Computed values

Crystal & Space group & Functional & Theoretical band gap Eg [eV] \\
\hline
tetragonal Ag2InAlSe4 & I-4, no. 82 & r²SCAN+rVV10 & 1.03 \\
TiTaSbO6 & P-1 & G0W0 with spin-orbit coupling & 4.22 \\
monoclinic EuGd2Te4 & P2/m, no. 10 & HSE & 0.70 \\
AgZn2GaSe4 & I-42m & G0W0 with spin-orbit coupling & 1.91 \\
tetragonal Ag2CdO4 & I4_1/amd, no. 141 & r²SCAN & 0.82 \\
orthorhombic YAlGeO5 & Pbam, no. 55 & DD-r²SCANH with spin-orbit coupling & 7.33 \\
triclinic Lu4Hf3O12 & P-1, no. 2 & HSE & 6.14 \\
monoclinic LiYO2 & P2_1/c, no. 14 & HSE & 5.81 \\
rock-salt ScSe & Fm-3m & GGA-PBEsol & 0.00 \\
quartz-type aluminium arsenate & - & DD-r²SCANH with spin-orbit coupling & 8.83 \\
chalcopyrite ZnGeSb2 & - & HSEsol & 0.61 \\
monoclinic LaSc3Te6 & P2_1/m, no. 11 & HSE & 0.49 \\